First-principles data

ordered WS1.5Te0.5 (space group Pmn2_1), freestanding sheet, 2 monolayers by PBE0@PBE => theoretical minimum direct energy gap 1.953 eV